Simulation summary

At the harmonic transition-state theory on optB88-vdW//rev-vdW-DF2 level, the reaction Co(iPr-amd)2* + H* → Co(iPr-amd)* + HiPr-amd* on Si-terminated CoSi2(111) (HiPr-amd: N,N'-diisopropylacetamidine, iPr-amd: N,N'-diisopropylacetamidinate) (remark: the same calculation in rev-vdW-DF2 missed its lab check on barriers; the saddle is only one stage's, and another may be higher; DFT didn't follow the whole path) shows a log10(kf/s⁻¹) at 200 °C, per site at unit coverages of -1.6, a log10(kf/s⁻¹) at 300 °C, per site at unit coverages of 0.7, a log10(kf/s⁻¹) at 400 °C, per site at unit coverages of 2.3 and a base-10 logarithm of the per-site reverse rate constant in s⁻¹ at 300 °C and unit coverages of -19.5.

According to LAK on r2SCAN geometries, an In atom (bonded to 5 O; 3.59 Å from the defect) at an O vacancy (charge +2; the missing O was bonded to 3 In and 1 Zn; nearest metals In at 2.3 Å, In at 2.5 Å, In at 2.6 Å, In at 2.8 Å and Zn at 2.9 Å) in amorphous InZnO_x (In/Zn = 2/1) (remark: such values missed their lab check, which had only other elements; a learned potential made the glass; includes a lasting rearrangement of the glass; the sign means little, as η is near 1) has a ¹¹⁵In quadrupolar coupling constant C_Q of 161 MHz.

According to TASK, Sc3OsC4 in Immm (remark: not checked against measurements; the lattice has imaginary phonons at 295 K in one or more functionals) has a Sharvin conductance per unit area through the (111) plane of 0.454 ×10¹⁵ S/m² and an average Sharvin conductance per unit area over all plane orientations of 0.415 ×10¹⁵ S/m².

At the r2SCAN-D4/SMD//B3LYP-D4 level, the aqueous cleavage of the Ga-O bond of Ga(OH)2(H2O)-OGa(OH)2(H2O) (a cluster model of Ga2O3) by two HF (3 further explicit waters, etchant at 1 mol/L, its parts already together, a path on which the metal first binds the new group) (remark: this method missed its lab check; the metal has fewer neighbors than in many solids, so may react far more easily than its film; the metal may hold too few waters; ωB97M-V's barriers on metals are below measured ones; forms with a further bridge, which can be much lower, were left out) shows a maximum Gibbs energy rise from the reactants or any minimum to a later transition state at 25 °C of 32.8 kJ mol⁻¹ and a log10 of the per-bond transition state theory rate in s⁻¹ at 25 °C with 1 M preformed etchant complex of 7.0.

According to TASK, interstitial iron near the interface between Si4O5N2 and Si(001) (0.2 Å into the Si from interface 2, bonded to 1 N + 4 Si at charge +2, bonded to 1 N + 5 Si at charge -1) (remark: one site in one model; one charge is only metastable; includes a wider rearrangement of the stack; not converged with the cell's size) has an ε(+2/+1) − E_VBM, Si of -1.19 eV and an ε(0/-1) − E_VBM, Si of 1.26 eV.

At the r²SCAN level, a Zn atom (bonded to 4 O; 3.47 Å from the defect) (the lower in shift of 2 such) at an O vacancy holding one H (charge -1; as H on metal; the missing O was bonded to 2 Ga and 1 Zn; nearest metals Ga at 1.2 Å, Ga at 1.8 Å, Zn at 2.1 Å, Ga at 3.4 Å and Ga at 3.7 Å) in amorphous GaZnO_x (Ga/Zn = 1/1) (remark: not checked against measurements; a learned potential made the glass; metals trap two of the electrons; without the cell's charged background, about 0.2 eV higher per unit of positive charge; with the core hole its sign may differ) shows an initial-state ΔBE(Zn 1s) vs. the Zn mean in the defect-free film of -0.23 eV and a defect-induced initial-state shift in the Zn 1s binding energy of the same atom of -0.27 eV.

According to ωB97M-V/SMD//B3LYP-D4, the second transition state in the aqueous cleavage of the Si-Ge bond of Si(OH)2-Ge on an edge of a ten-atom cage cut from silicon and capped with H, as on a (100) face, with Si elsewhere (a cluster model of SiGe) by F⁻ (3 further explicit waters, etchant at 1 mol/L, associative path; at this point: Si-Ge breaks) has a WBI(Si–Ge_leaving) of 0.29, an IAO net charge q(Si) of the central atom of 1.51 e and an intrinsic atomic orbital (IAO) charge of the departing germanium of -0.42 e.

According to HSE06 + one-dimensional multiphonon theory, a Fe–N defect pair (Fe_Ga–N_i) in GaN (gallium mononitride) (μ_tot(q = +2) = 4 μB, μ_tot(q = +1) = 3 μB) (remark: may be a broken-symmetry spin state; other routes probably dominate; such values missed their lab check badly, and real capture can be far faster) has a hole trapping cross-section at 300 K, direct multiphonon mechanism, trap charge +1 before capture of 1.8e-20 cm², a hole trapping cross-section at 150 K, direct multiphonon mechanism, trap charge +1 before capture of 5.6e-22 cm², a hole trapping cross-section at 450 K, direct multiphonon mechanism, trap charge +1 before capture of 9.5e-20 cm², a direct multiphonon rate coefficient for hole capture at T = 300 K into the defect with initial charge q = +1 of 1.8e-13 cm³/s and an apparent activation energy Eσ for hole capture at charge +1, from the cross-section near 300 K of 0.12 eV.

According to RPBE//r2SCAN+rVV10, the etch step (*Ge)2(*GeH)GeI + I(g) → (*Ge)(*GeH)GeI2 + *Ge• (I• breaking the Ge-Ge back bond) on H-terminated Ge(100)-(2×1), one H per dimer atom (cell area 1.28 nm²) (remark: not checked against measurements; without the halogen atom's spin-orbit coupling) has an initial-state adsorption energy E_ads (negative values indicate binding) of -0.27 eV.

According to PBEsol ΔSCF on r2SCAN+rVV10 geometries, a surface O atom (bonded to H and La, and to Ta of the adsorbate; donating an H bond to O; 0.3 Å above the adsorbate-free surface's top heavy atom) beside the adsorbed product of the step O-Ta(NMe2)4* + H2O → O-Ta(NMe2)3(OH)* + HNMe2 (earlier: Ta(NMe2)5 binds at O-H and loses NMe2 as HNMe2) on hydroxyl-terminated hexagonal La2O3(0001) with a surface OH density of 10.0 nm⁻² (surface coverage 0.83 nm⁻²) (remark: its lab check passed, but had no case like this; one of several forms of this termination; the surface is metastable, as it has a lower form; the product may have lower forms; a little less sure, as it converged slowly) has an O 1s BE (vs. E_vac of the adsorbate-free surface, one-point calibration to experiment) of 534.31 eV.

According to LDA on r2SCAN+rVV10 geometries, a shorted capacitor of polar (Pca21) Hf0.5Zr0.5O2 (111) between Ru(0001) electrodes (6 cation planes thick, ordered alloy, hcp Ru strained to fit the film, abrupt single-domain model, polarization counted from cubic fluorite, with In in place of all the outermost cations and 1/2 O removed for each outermost cation at its top interface) (remark: not checked against measurements; such voltages were far off in lab checks, mostly with the wrong sign) has a built-in potential Vbi (n-type Schottky barrier at the top electrode minus that at the bottom, at D = 0) of 0.76 V.

At the r2SCAN with semicore states level, an O atom (bonded to 2 In and 2 Zn at 2.02 to 2.19 Å) in amorphous oxide with a metal composition of In:Ga:Zn = 1:1:4 (pristine structure from quench run 6) (remark: such values missed their lab check; a learned potential made the glass; the sign means little, as η is near 1) shows an oxygen-17 quadrupolar coupling C_Q of 2.60 MHz.